Simulation summary

| Compound | Case | Theory | Shortest adsorbate-surface N(ads)···H(surf) contact (non-bonded) [Å] |
|---|---|---|---|
| HNMe2 adsorbed on Ge(111), with one H on each top Ge atom | coverage 0.80 per nm², intact | r2SCAN+rVV10 | 2.62 |